{"compound": "gas-phase reaction GeHI3 → GeHI2 + I", "method": "PBE0-D3(BJ)", "Ge-I bond length to the leaving ligand in the reactant [Å]": 2.501, "cumulative Wiberg-Mayer bond order of the leaving ligand to the remaining fragment": 0.96, "relaxed force constant of the cleaved bond, before cleavage [N/m]": 170, "Σq_Bader over the atoms of the leaving ligand, reactant state [e]": -0.30, "unrelaxed electronic dissociation energy [kJ/mol]": 275}
{"compound": "Al-terminated CsCl-type NiAl(100) with one adsorbed S atom per cell", "system": "131 Å² surface cell", "method": "PBEsol + Boltzmann transport", "remark": "the same calculation in r2SCAN missed its lab check on pure metals", "drift-momentum loss fraction 1 − p on electron scattering (specular = 0)": 0.191, "thickness-normalised excess resistivity Δρ·d for one surface of a thick film [μΩ cm nm]": 2.19, "σd (diffuse scattering, per defect) [Å²]": 22.1, "resistivity-thickness product increment from surface defects, per unit areal density (1 nm⁻²), referenced to the clean surface [μΩ cm nm]": 2.53}
{"compound": "ZnF2(110) slab with one more ZnF2 unit", "system": "added Zn atom (originally bonded to 5 F) carrying 1 hfac (the surface has 1 F fewer), 1.65 nm² cell", "method": "r²SCAN+rVV10", "Bader charge of the Zn atom [e]": 1.48, "net Bader charge of all ligands [e]": -0.69, "Δz(Zn), outward positive [Å]": 0.25, "shortest Zn–surface bond length [Å]": 1.91, "number of bonds still linking the Zn atom to the surface": 4}
{"compound": "amorphous InGaZnO4 with a low mass density of 5.53 g cm⁻³", "system": "O atom (bonded to 4 Zn at 1.96 to 2.01 Å), defect-free, quenched sample 6", "method": "HSE06 on r²SCAN geometries", "remark": "such values missed their lab check; a learned potential made the glass", "¹⁷O C_Q [MHz]": 1.53}